Simulation summary

| Crystal | Space group | Case | Theory | Remark | Result |
|---|---|---|---|---|---|
| extra Sb atom in fluorosilicate glass (SiOF) with 7% F | - | charge 0, mean over cells' lowest sites | r²SCAN | not checked against measurements; the glass is a bond-switching model | solution energy (against bulk Sb) 2.67 eV; solution energy (against a free Sb atom) 0.13 eV |
| interstitial In atom in amorphous SiOC with 9% C and no H | - | charge +1, Fermi level at mid-gap, mean over cells' lowest sites | HSE06 on r2SCAN geometries | not checked against measurements; the glass is a bond-switching model | solution energy (against a free In atom) -1.95 eV |
| an extra La atom in amorphous Al2SiO5 | - | charge +1, Fermi level at mid-gap, mean over cells' lowest sites | r²SCAN | not checked against measurements; a learned potential made the glass | solution energy (against bulk La) -2.08 eV; solution energy (against a free La atom) -6.01 eV |
| PtAl2 | Fm-3m | C trapped at a vacancy of Al, C next to 4 Al and 1 Pt, host Pt displaced off the lattice sites, including the vacancy's formation, C taken from CH4 with release of H2, removed Al referred to the pure element | r2SCAN+rVV10 on rescaled r2SCAN geometries | not checked against measurements | solution energy (without zero-point energy) 5.31 eV; solution energy (with zero-point energy from r2SCAN) 4.73 eV |
| isolated Co atom dissolved in borosilicate glass (B/Si = 4/15) | - | charge 0, mean over cells' lowest sites | r2SCAN+rVV10 on r2SCAN geometries | not checked against measurements; the glass is a bond-switching model | solution energy (against bulk Co) 3.50 eV; solution energy (against a free Co atom) -1.39 eV |
| interstitial Mg atom in sp²-bonded a-BN | - | charge +2, Fermi level at mid-gap, mean over cells' lowest sites | HSE06 on r2SCAN geometries | not checked against measurements; the glass is a bond-switching model; the glass settled further in some cells | solution energy (against a free Mg atom) -1.90 eV |
| amorphous SiO_x (x = 1.75) in a supercell of composition Si₄₀O₇₀ | - | one Ar atom, at one cell's lowest site, centred 3.2 Å from the nearest atom of the undisturbed glass, closest contact Ar to O 3.25 Å | r2SCAN+rVV10 | not checked against measurements; the glass is a bond-switching model | solution energy (from the free gas, negative if bound) -0.30 eV; zero-point correction to the solution energy 0.01 eV |
| Ti₂CN | I4₁/amd | point defect Cu_C, an ordered alloy | optB86b-vdW on r2SCAN geometries | not checked against measurements | solution energy (against bulk Cu and diamond) 3.94 eV |
| extra Sn atom in fluorosilicate glass (SiOF) with 7% F | - | charge 0, mean over cells' lowest sites | DD-PBE0 on r2SCAN geometries | not checked against measurements; the glass is a bond-switching model | solution energy (against a free Sn atom) 0.05 eV |
| an extra Zn atom in amorphous SiO2 of low density | - | charge 0, mean over cells' lowest sites | DD-PBE0 on r2SCAN geometries | not checked against measurements; the glass is a bond-switching model | solution energy (against a free Zn atom) 0.02 eV |
| OSG (SiCOH) with two methyl groups per three Si atoms (modeled as Si₂₇C₁₈O₄₅H₅₄) | - | one HCl molecule, at one cell's lowest site, centred 3.13 Å from the nearest atom of the undisturbed glass, closest contact H to O 1.93 Å | r2SCAN+rVV10 | not checked against measurements; the glass is a bond-switching model | solution energy (from the free gas, negative if bound) -0.44 eV; zero-point correction to the solution energy 0.05 eV |
| an extra Cu atom in amorphous As2Se3 | - | charge 0, mean over cells' lowest sites | r2SCAN+rVV10 on r2SCAN geometries | not checked against measurements; a learned potential made the glass; the guest binds to a flaw of the glass in some cells | solution energy (against bulk Cu) 0.05 eV; solution energy (against a free Cu atom) -4.09 eV |
| Ru atom dissolved interstitially in amorphous Ta₂O₅ | - | charge +1, Fermi level at mid-gap, mean over cells' lowest sites | DD-PBE0 on r2SCAN geometries | not checked against measurements; a learned potential made the glass | solution energy (against a free Ru atom) -3.98 eV |
| ZrC | Fm-3m | H trapped at a vacancy of C, H next to 6 Zr, including the vacancy's formation, H taken from H2 gas, removed C referred to the pure element | r2SCAN+rVV10 on rescaled r2SCAN geometries | not checked against measurements | solution energy (without zero-point energy) 0.05 eV; solution energy (with zero-point energy from r2SCAN) 0.06 eV |
| titanium monocarbide | Fm3̄m | point defect Au_Ti | RPBE on r2SCAN geometries | not checked against measurements | solution energy (against bulk Au and bulk Ti) 6.86 eV |
| Y atom dissolved interstitially in amorphous WN | - | relaxed from the largest voids, mean over sites | PBEsol on r2SCAN geometries | not checked against measurements; a learned potential made the glass; the glass settled further at some sites | solution energy (against bulk Y) -3.12 eV |
| TiSi2 | Fddd | Rh on Ti's site, rich limits set by the pure elements or spontaneous vacancies, ignoring other compounds | optB86b-vdW on r2SCAN geometries | not checked against measurements | solution energy (Ti-rich, Rh from bulk Rh) 0.64 eV; solution energy (Si-rich, Rh from bulk Rh) -1.01 eV |
| hafnium mononitride | Fm3̄m | point defect W_Hf | RPBE on r2SCAN geometries | not checked against measurements | solution energy (against bulk W and bulk Hf) 3.47 eV |
| an extra W atom in amorphous W50Si20N30 | - | relaxed from the largest voids, mean over sites | r²SCAN | not checked against measurements; a learned potential made the glass; the glass settled further at some sites | solution energy (against bulk W) 0.62 eV |
| a-C:H with 36 at.% H (modeled as C₉₆H₅₄) | - | one HCl molecule, at one cell's lowest site, centred 2.66 Å from the nearest atom of the undisturbed glass, closest contact H to C 1.99 Å | rev-vdW-DF2 on r2SCAN+rVV10 geometries | not checked against measurements; the glass is a bond-switching model; for the intact gas, which may also react with the glass | solution energy (from the free gas, negative if bound) -0.59 eV |
| Ca atom dissolved interstitially in amorphous AlN | - | charge 0, mean over cells' lowest sites | DD-PBE0 on r2SCAN geometries | not checked against measurements; a learned potential made the glass | solution energy (against a free Ca atom) -1.38 eV |
| iridium monosilicide | Pnma | point defect Cᵢ, most stable site, C next to 3 Ir and 2 Si, C taken from CH4 with release of H2 | RPBE on rescaled r2SCAN geometries | not checked against measurements | solution energy (without zero-point energy) 3.80 eV; solution energy (with zero-point energy from r2SCAN) 3.26 eV |
| ruthenium metal | P6₃/mmc | point defect Clᵢ, most stable site, Cl next to 6 Ru, Cl taken from Cl2 gas | r²SCAN | not checked against measurements; the small cell strains the interstitial, raising its energy | solution energy (without zero-point energy) 6.80 eV; solution energy (with zero-point energy) 6.86 eV |
| tantalum disilicide | P6₂22 | point defect Ptᵢ | optB86b-vdW on r2SCAN geometries | not checked against measurements | solution energy (against bulk Pt) 2.59 eV |
| Ni3Si | Pm-3m | interstitial F, most stable site, F next to 1 Si and 3 Ni, F taken from HF with release of H2 | r²SCAN | not checked against measurements | solution energy (without zero-point energy) 4.54 eV; solution energy (with zero-point energy) 4.51 eV |
| vanadium mononitride | P6̄m2 | point defect W_V | PBEsol on r2SCAN geometries | not checked against measurements | solution energy (against bulk W and bulk V) 1.24 eV |
| Al atom dissolved interstitially in amorphous Si₄O₅N₂ | - | charge 0, mean over cells' lowest sites | r2SCAN+rVV10 on r2SCAN geometries | not checked against measurements; a learned potential made the glass; charge or spin leaves the guest in some cells | solution energy (against bulk Al) -0.05 eV; solution energy (against a free Al atom) -3.79 eV |
| titanium monosilicide | Pnma | B bound to the Ti vacancy, B next to 3 Si and 6 Ti, host Si displaced off the lattice sites, including the vacancy's formation, B taken from α-rhombohedral B, removed Ti referred to the pure element | r2SCAN+rVV10 on rescaled r2SCAN geometries | not checked against measurements | solution energy (without zero-point energy) 3.72 eV |
| W atom dissolved interstitially in amorphous Hf₄₁Si₁₁N₄₈ | - | relaxed from the largest voids, mean over sites | r²SCAN | not checked against measurements; a learned potential made the glass | solution energy (against bulk W) 2.00 eV |
| single Mo interstitial in silicon-rich amorphous SiN:H with 13% H content | - | charge +1, Fermi level at mid-gap, mean over cells' lowest sites | PBEsol on r2SCAN geometries | not checked against measurements; the glass is a bond-switching model; this method may prefer other sites | solution energy (against bulk Mo) 2.65 eV; solution energy (against a free Mo atom) -4.47 eV |
| Al₂O₃ glass | - | one Kr atom, at one cell's lowest site, centred 2.5 Å from the nearest atom of the undisturbed glass, closest contact Kr to O 2.72 Å | rev-vdW-DF2 on r2SCAN+rVV10 geometries | not checked against measurements; a learned potential made the glass; bonds of the glass change | solution energy (from the free gas, negative if bound) 2.18 eV |
| organosilicate glass (SiCOH) with CH2 as a quarter of its bridges (modelled as Si32C16O48H32) | - | one Kr atom, at one cell's lowest site, centred 2.96 Å from the nearest atom of the undisturbed glass, closest contact Kr to H 3.00 Å | r2SCAN+rVV10 | not checked against measurements; the glass is a bond-switching model | solution energy (from the free gas, negative if bound) -0.26 eV; zero-point correction to the solution energy 0.00 eV |